- HfO2 (Pca21), hydrogen at the oxygen position (H_O) (4-fold site), sublattice concentration 1/16: DFT-PBEsol total spin magnetic moment of the cell 1 Bohr magnetons, max. atomic spin moment ms 0.088 Bohr magnetons
- Rh7V3 (C2/m), (110) surface plane, 14.5 Å thick layer: HSEsol (remark: doubtful: it includes the strain energy of another functional's geometry) surface formation energy 3.01 J/m²
- ScTiGe4 (Amm2), (010) surface, 7.5 Å film: DFT (r2SCAN) surface formation energy 1.54 J/m²
- AlGa4InSc2As8 (Pm): hybrid DFT (HSE06) energy of mixing ΔE_mix (reference states: In3Ga4AlAs8 and Sc3Ga4AlAs8, both in space group Pm) 6.702 meV/atom
- HgYb (Pm-3m), (110) surface plane, 15.6 Å thick layer: DFT (r2SCAN) average distance from each atom to its closest neighbor 3.177 Å, slab thickness between the outermost nuclei 13.09 Å, shortest nearest-neighbor distance 3.143 Å
- Cu2AgNi2Co7 (Cm), neutral silver-on-nickel antisite (Ag_Ni) (next to 1 Ag, 7 Co, 3 Cu and 1 Ni), 36-atom cell, μi = μi(pure element): SevenNet-0 (machine-learned potential) formation energy 0.76 eV
- ThCs2I6 (Fm-3m), (111) surface plane, 13.7 Å thick layer: DFT (r2SCAN) surface formation energy 0.05 J/m²
- Al7GaP4As4 (P1), neutral aluminum vacancy defect (Vac_Al) (site 6 of 7), 32-atom cell, μi = μi(pure element): MACE-MPA-0 (machine-learned potential) formation energy 3.54 eV
- SnZnO3 (Pnc2): DFT (LDA) theoretical max. energy gap near EF 0.905 eV, theoretical energy gap between occupied and unoccupied states 0.905 eV [experiment: SnZnO3 (phase not stated): band gap 3.5 eV (1e+20 carriers per cm³)]
- PtLi2F6 (P42/mnm), (100) surface plane, 4.6 Å thick layer: mTASK CBM depth below vacuum 6.45 eV
- Cu2NiRu (R3m), (11-20) surface plane, 6.4 Å thick layer: DFT-PBEsol average distance from each atom to its closest neighbor 2.427 Å, slab thickness between the outermost nuclei 4.966 Å, shortest nearest-neighbor distance 2.387 Å
- W5V3 (Im-3m), zirconium at the tungsten position (Zr_W) (next to 8 W), sublattice concentration 1/20: r2SCAN+SOC near-Fermi-level density of states (DOS, window half-width ≈ 0.4 eV) 0.724 states/eV per atom
- Pt4Zr3Si4 (C2/m), bismuth at the silicon position (Bi_Si) (next to 6 Pt and 3 Zr), sublattice concentration 1/12: DFT (r2SCAN) substitution energy E_sub 3.04 eV
- VSn (I4/mmm), (001) surface, 22.3 Å film: BLYP near-Fermi-level density of states (DOS, window half-width ≈ 0.2 eV) 0.691 states/eV per atom
- SnMn3Ge2 (P6/mmm), indium at the germanium position (In_Ge), sublattice concentration 1/12: DFT (r2SCAN) substitution energy E_sub 0.57 eV
- NbZr5C5 (C2/m), sodium at the zirconium position (Na_Zr) (site 1 of 3), sublattice concentration 1/15: hybrid DFT (HSE06) near-Fermi-level density of states (DOS, window half-width ≈ 0.4 eV) 0.230 states/eV per atom
- SnAl6ZnN8 (P-42m), lead at the aluminum position (Pb_Al) (site 3 of 3), sublattice concentration 1/12: DFT (LDA) (remark: doubtful) theoretical max. energy gap near EF 1.147 eV
- XA-type GaCoMn2, (110) surface plane, 4.0 Å thick layer: hybrid DFT (HSE06) (remark: doubtful: it includes the strain energy of another functional's geometry) surface formation energy 0.68 J/m²
- Bi3La (I4/mmm), (100) surface plane, 11.8 Å thick layer: LDA (VWN) (remark: doubtful: it includes the strain energy of another functional's geometry) surface formation energy 0.76 J/m²
- ZnCd3Se3Te (R3m): sX-LDA theoretical max. energy gap near EF 1.219 eV, theoretical energy gap between occupied and unoccupied states 1.219 eV
- Ru3Cr (P-6m2), (11-20) surface plane, 6.7 Å thick layer: hybrid DFT (HSE06) electron work function 4.42 eV
- Ag5F3Br2 (C2/m), (100) surface plane, 20.6 Å thick layer: DFT (LDA) (remark: doubtful: it includes the strain energy of another functional's geometry) surface formation energy 0.43 J/m²
- kotulskite (PdTe) (P63/mmc), Na substituting for Pd, 1 in 16: DFT (r2SCAN) a-axis lattice constant 4.191 Å, c 5.808 Å, ⟨d⟩ from the doped site to its 8 NNs 2.954 Å, change in average atomic volume 1.660 %
- VMnRbCl6 (P312), (11-20) surface plane, 6.3 Å thick layer: DFT (LDA) CBM depth below vacuum 5.19 eV